{"formula": "Ni3Al", "sg": "I4/mmm", "xc": "r²SCAN+SOC", "remark": "doubtful: the average over energy may be far from the value at the Fermi level itself, and can even change the other way", "density of states N(E) averaged over approximately E_F ± 0.2 eV [states/eV per atom]": 1.252}